Calculated properties

Task: estimate the r2SCAN + Landauer transport result for Si at the Σ11 (332)[1-10] STGB in fcc Cu (taking the place of copper atoms, 0.83 solute atoms per square nanometre) (remark: this method missed its lab check on pure metals' clean boundaries; may not be converged).
Answer: solute contribution to the specific grain boundary resistance 0.020 fΩ m², area-specific resistance 0.202 fΩ m², average reflection probability R 18.5 % and Landauer conductance per unit area 0.9140 ×10¹⁵ S/m²

Q: What does LAK + Landauer transport give for magnesium at the symmetric [1-10] tilt boundary Σ3 (112) of fcc rhodium (taking the place of rhodium atoms, 5.65 solute atoms per square nanometre) (remark: the same calculation in r2SCAN missed its lab check on pure metals' clean boundaries; the solute changed the boundary's structure; may not be converged)?
A: The solute contribution to the specific grain boundary resistance is 0.253 fΩ m², the area-specific resistance is 0.600 fΩ m², the average reflection probability R is 58.4 % and the Landauer conductance per unit area is 0.9719 ×10¹⁵ S/m².